Computed values

Task: estimate the TASK result for interstitial O near the interface of amorphous HfO2 on amorphous Al2O3 (1.5 Å into the amorphous Al2O3 from interface 1, bonded to 2 O at charge +2, bonded to 2 Al + 1 Hf at charge -2) (remark: one site in one model; one charge is only metastable; the glass itself may hold the carrier; the same calculation in HSE06 missed its lab check).
Answer: transition level above valence band of amorphous HfO2 (+2/0) -0.85 eV and transition level above valence band of amorphous HfO2 (+1/0) -0.69 eV

Q: What does HISS give for O-site N near the a-HfO2/a-SiO2 interface (z = 0.7 Å into a-HfO2 (z = 0 at interface 1), bonding neighbors: 1 Hf, 1 Si) (remark: one site in one model; a metastable level in HSE06; the same calculation in HSE06 missed its lab check)?
A: The transition level above valence band of amorphous HfO2 (+1/0) is 2.07 eV and the transition level above valence band of amorphous HfO2 (0/-1) is 2.23 eV.